Crystal & Symmetry & experiment & Theory & Remark & Result \\
\hline
Ca3Ga2Hf2SiO12 & I41/acd & - & hybrid DFT (HSE06) & - & calculated smallest direct band-gap energy E$_{g}$,dir 5.75 eV; D$_{calc}$ 5.61 g/cm³; energy above the lowest-energy combination of other phases -30 meV/atom \\
La3Sc5O12 & Ia-3d & - & HSE06+D3 & - & calculated smallest direct band-gap energy E$_{g}$,dir 5.22 eV; calculated E$_{g}$^SOC 5.21 eV; D$_{calc}$ 5.01 g/cm³; energy above the lowest-energy combination of other phases 101 meV/atom \\
CaMn$_{2}$O$_{4}$ & Fddd, No. 70 & - & r2SCAN+U & - & calculated smallest direct band-gap energy E$_{g}$,dir 2.14 eV \\
Y2MoO6 & C2/c & - & hybrid DFT (HSE06) & - & calculated smallest direct band-gap energy E$_{g}$,dir 3.67 eV; calculated E$_{g}$^SOC 3.64 eV; D$_{calc}$ 5.36 g/cm³; energy above the lowest-energy combination of other phases -8 meV/atom \\
CuInSiS4 & I-4 & - & hybrid DFT (HSE06) & - & calculated smallest direct band-gap energy E$_{g}$,dir 2.80 eV \\
ordered Sc$_{0.25}$Ga$_{0.75}$N & Cm, No. 8 & - & hybrid DFT (HSE06) & - & calculated smallest direct band-gap energy E$_{g}$,dir 3.42 eV \\
AgSeO4 & C2/c, monoclinic & - & hybrid DFT (HSE06) & - & calculated smallest direct band-gap energy E$_{g}$,dir 2.88 eV \\
calcium pyroantimonate & Imma, No. 74 & - & hybrid DFT (HSE06) & - & calculated smallest direct band-gap energy E$_{g}$,dir 4.08 eV \\
rubidium tungstate & C2/m, No. 12 & - & hybrid DFT (HSE06) & - & calculated smallest direct band-gap energy E$_{g}$,dir 6.31 eV \\
Sr$_{4}$TiN$_{4}$ & P$\bar{1}$, No. 2 & - & hybrid DFT (HSE06) & - & calculated smallest direct band-gap energy E$_{g}$,dir 2.17 eV; calculated E$_{g}$^SOC 1.97 eV \\
Cu$_{2}$ZnGeTeS$_{3}$ & P1, No. 1 & - & hybrid DFT (HSE06) & - & calculated smallest direct band-gap energy E$_{g}$,dir 1.49 eV; calculated E$_{g}$^SOC 1.43 eV \\
GaAsS3 & Cmc2_1, orthorhombic & - & HSE06+D3 & - & calculated smallest direct band-gap energy E$_{g}$,dir 2.14 eV; D$_{calc}$ 4.24 g/cm³; energy above the lowest-energy combination of other phases 89 meV/atom \\
Cs3ErTe3 & C2/m & - & hybrid DFT (HSE06) & 4f levels left out & calculated smallest direct band-gap energy E$_{g}$,dir 2.95 eV; calculated E$_{g}$^SOC 2.75 eV \\
α-zinc metaphosphate & - & ZnP2O6 (amorphous): density = 2.88 g/cm³ (melt-quenched glass) & r2SCANh & - & calculated smallest direct band-gap energy E$_{g}$,dir 6.89 eV; D$_{calc}$ 3.65 g/cm³; energy above the lowest-energy combination of other phases -38 meV/atom \\
Cu$_{2}$Ta$_{4}$O$_{11}$ & C2/c, No. 15 & - & hybrid DFT (HSE06) & - & calculated smallest direct band-gap energy E$_{g}$,dir 2.77 eV \\
ordered Mg$_{0.25}$Zn$_{0.75}$Se & I$\bar{4}$2m, No. 121 & - & HSEsol & - & calculated smallest direct band-gap energy E$_{g}$,dir 2.62 eV; calculated E$_{g}$^SOC 2.48 eV; D$_{calc}$ 4.80 g/cm³; energy above the lowest-energy combination of other phases 17 meV/atom \\
Ba$_{3}$In$_{2}$Te$_{2}$S$_{4}$ & Imm2, No. 44 & - & hybrid DFT (HSE06) & - & calculated smallest direct band-gap energy E$_{g}$,dir 2.40 eV \\
ScIn(BO$_{3}$)$_{2}$ & R$\bar{3}$, No. 148 & - & hybrid DFT (HSE06) & - & calculated smallest direct band-gap energy E$_{g}$,dir 6.31 eV; D$_{calc}$ 4.50 g/cm³; energy above the lowest-energy combination of other phases -2 meV/atom \\
LiLa$_{4}$GaO$_{8}$ & Cmmm, No. 65 & - & hybrid DFT (HSE06) & - & calculated smallest direct band-gap energy E$_{g}$,dir 3.56 eV; D$_{calc}$ 6.87 g/cm³; energy above the lowest-energy combination of other phases 60 meV/atom \\
Cs$_{3}$IO$_{5}$ & Cmcm, No. 63 & - & r2SCANh & - & calculated smallest direct band-gap energy E$_{g}$,dir 3.84 eV; calculated E$_{g}$^SOC 3.84 eV; D$_{calc}$ 5.07 g/cm³; energy above the lowest-energy combination of other phases -58 meV/atom \\
wurtsalt ZnZrN$_{2}$ & P3m1, No. 156 & - & r2SCANh & - & calculated smallest direct band-gap energy E$_{g}$,dir 3.85 eV; calculated E$_{g}$^SOC 3.17 eV; D$_{calc}$ 6.27 g/cm³; energy above the lowest-energy combination of other phases -60 meV/atom \\
ZnAl$_{2}$GeN$_{4}$ & I$\bar{4}$2m, No. 121 & - & hybrid DFT (HSE06) & - & calculated smallest direct band-gap energy E$_{g}$,dir 4.25 eV \\
La$_{2}$Si$_{3}$O$_{9}$ & P6$_{3}$/m, No. 176 & - & hybrid DFT (HSE06) & - & calculated smallest direct band-gap energy E$_{g}$,dir 6.28 eV \\
La2ZnO4 & Cmce & - & HSEsol & - & calculated smallest direct band-gap energy E$_{g}$,dir 3.16 eV; calculated E$_{g}$^SOC 3.16 eV; D$_{calc}$ 7.10 g/cm³; energy above the lowest-energy combination of other phases 62 meV/atom \\